First-principles data

Q: What does PBEsol give for Ta_1 on Rh(111) (remark: the same calculation in r2SCAN+rVV10 missed its lab check on barriers)?
A: The adatom migration barrier for hopping in the most favourable direction is 0.415 eV.

Task: estimate the rev-vdW-DF2 result for a single P adatom on a WSe2 monolayer (remark: the same calculation in r2SCAN+rVV10 missed its lab check on barriers; the search for paths was incomplete; a saddle lies slightly off the traced path; assumes that the spin changes freely along the path).
Answer: adatom migration barrier for hopping in the most favourable direction 0.287 eV

Q: What does PBEsol give for a single Co adatom on Cu(111) with Ir in a quarter of its top layer (remark: not checked against measurements; the added element's arrangement is assumed)?
A: The adatom migration barrier for hopping in the most favourable direction is 0.692 eV.

Task: estimate the PBEsol result for a lone Ti ad-atom directly on MgO(100), with no layer in between (remark: the same calculation in r2SCAN+rVV10 missed its lab check on barriers).
Answer: adatom migration barrier for hopping in the most favourable direction 0.710 eV